Calculated properties

Q: What does r²SCAN give for Al at the coincidence-site interface formed by Rh(111) and wurtzite-type AlN(000-1) with N termination (areal solute density 1/0.75 nm⁻², commensurate 4:3 surface cells, θ = 30°, ε(AlN) = -0.1%, -0.1%) (remark: not checked against measurements; an idealized interface, with no sites tried inside the AlN)?
A: The solute segregation energy to the lowest-energy site from a substitutional site in bulk Rh (negative if bound) is -0.25 eV.

Q: What does DD-r2SCAN give for In on Hf's site next to interstitial H in monoclinic HfO2 (P21/c) (net spin 1 μB at charge -1 and 0 μB at charge -2, in a metastable form at charge -1) (remark: one charge is never the lowest (negative U); the pair isn't bound at some charges; the host also self-traps holes; such barriers missed their lab check, and real ones can be far lower)?
A: The hole capture barrier E<sub>b</sub> (classical, CCD, initial charge state q = -2) is 0.77 eV and the Marcus barrier for hole capture in charge state -2 is 0.24 eV.

Q: What does RPBE//r2SCAN+rVV10 give for the removal of one surface atom as H2O(g) on HCl/hexagonal La<sub>2</sub>O<sub>3</sub>(0001) at 5.8 HCl nm⁻², from the clean surface (lateral cell area of 1.20 nm²) (remark: not checked against measurements; a rebuilt layer, which a real surface needn't reach; an upper bound)?
A: The minimum removal energy over the sites sampled, any ligands coming from the surface is 0.63 eV.

Q: What does r²SCAN give for an O atom (bonded to 1 In and 2 Ga; 3.40 Å from the defect) at an O vacancy (charge 0; the missing O was bonded to 1 In and 2 Ga; nearest metals Ga at 1.6 Å, In at 1.7 Å, Ga at 2.8 Å, Ga at 3.2 Å and Ga at 3.6 Å) in amorphous 2:3:1 indium-gallium-zinc oxide (remark: not checked against measurements; a learned potential made the glass; includes a lasting rearrangement of the glass; with the core hole its sign may differ)?
A: The initial-state O 1s core-level binding energy shift relative to the O average in the defect-free film is 0.29 eV and the initial-state contribution to the O 1s binding energy shift, referenced to the same atom with no defect present is -0.05 eV.

Q: What does HSE give for the F-Hf pair (FO–HfZr) in monoclinic ZrO<sub>2</sub> (charge 0, spin 1/2, on the O site with 3 Zr at a mean 2.09 Å, about C1 symmetry, nucleus: Hf with 6 O at 2.04 to 2.24 Å and 1 F at 2.12 Å, part of the defect, 4.18 Å from the atom with the most spin) (remark: hardly checked against measurements for such a metal; the isotropic part lacks core polarization)?
A: The A<sub>iso</sub>(¹⁷⁷Hf) is -0.60 MHz and the ¹⁷⁷Hf dipolar HFC A<sub>dip</sub> (A∥ = A<sub>iso</sub> + 2A_dip) is -0.06 MHz.

Q: What does harmonic transition-state theory on r2SCAN+rVV10//rev-vdW-DF2 give for the reaction CH3CH2CH2CH2* → CH3CH2CH2CH* + H* on Ir(100) (remark: the same calculation in rev-vdW-DF2 missed its lab check on barriers)?
A: The log10(k<sub>1</sub>/s⁻¹), forward step, T = 200 °C is 12.4, the log10(k<sub>1</sub>/s⁻¹), forward step, T = 300 °C is 12.5, the log10(k<sub>1</sub>/s⁻¹), forward step, T = 400 °C is 12.7 and the log10(k<sub>rev</sub>/s⁻¹) at 300 °C, per site at unit coverages is 7.2.

Task: estimate the r2SCAN + T-matrix and Boltzmann transport result for B-site Cu in cubic boron nitride (q = -1, 1 unpaired spin, defect density 1e20 cm⁻³, without phonon-carrier scattering) (remark: this method missed its lab check on dopants that give free carriers; the defect's scattering is probably a little low; leaves out scattering by the defect's spin or reorientation; rough, as its electronic state depends on the k-points; the force constants are rough).
Answer: lattice thermal conductivity at 300 K with defect scattering from force-constant changes only 359 W/mK

Q: What does PBEsol on r2SCAN geometries give for vacancy-assisted Au migration in Ni<sub>2</sub>Al<sub>3</sub> (P-3m1) (Al-site substitutional–vacancy pair, vacancy also on the Al site) (remark: the same calculation in r2SCAN missed its lab check)?
A: The activation energy for diffusion with a frozen-in vacancy concentration is 0.82 eV.